Simulation summary

| crystal | symmetry | case | method | remark | result | measured |
|---|---|---|---|---|---|---|
| BaLaRu2O6 | P4/mmm | - | PBEsol | doubtful | energy of formation -2.00 eV/atom | - |
| O4SiZn2 phase II | - | uniaxial strain ε = -3% along [001] | PBEsol | - | mean electron mass 0.33 m_e | - |
| Co-Pt compound CoPt | P-3m1, no. 164 | +1% equibiaxial strain in (0001) | EAM (force field) | - | energy relative to the unstrained cell 2.723 meV/atom; mean in-plane stress, positive in tension 3.332 GPa | - |
| GeMgTe2 | P4/mmm, no. 123 | - | PET-OMAD-S (machine-learned potential) | - | volume 25.5 Å³/atom | - |
| SrNiO2 | P4/mmm | - | HSE06 | doubtful | calculated smallest direct gap 2.518 eV | - |
| zinc-blende CdSe | - | - | PBEsol | - | calculated band gap 0.46 eV | band gap 1.7 eV (sphalerite, 300 K, direct) |
| Co-Ni-Cu compound CoNi4Cu3 | P2/m, no. 10 | +2% equibiaxial strain in (001) | HSE06 | - | calculated band gap 0.00 eV | - |
| ZrMnSb (zirconium manganese antimonide) | P4/nmm, no. 129 | - | MACE-MPA-0 (machine-learned potential) | doubtful: it relaxed to a cell whose proportions differ from the given one's by over 8% | volume 19.4 Å³/atom | - |
| Ru-Sn-Pb compound Ru2Sn3Pb | Fmm2, no. 42 | - | r²SCAN | - | bulk modulus 123 GPa | - |
| MgCdSe2 | P4/mmm | - | PBEsol | - | density of states within about 0.2 eV of the Fermi level 0.150 states/eV per atom; shear modulus (Hill average) 36.48 GPa; Young's modulus (Hill average) 93.10 GPa; elastic constant C11 116.7 GPa; elastic constant C12 49.14 GPa; elastic constant C13 41.54 GPa | - |
| Ba2IrO4 (barium iridium oxide) | I4/mmm, no. 139 | constrained to the Sr2IrO4 lattice | HSE06 | - | elastic Debye temperature 301.6 K | - |
| C8H20Cu2I2N4S4 | P-1 | at 1 GPa | r²SCAN+D4+SOC | doubtful: the cell may not be fully relaxed | calculated band gap 2.17 eV | - |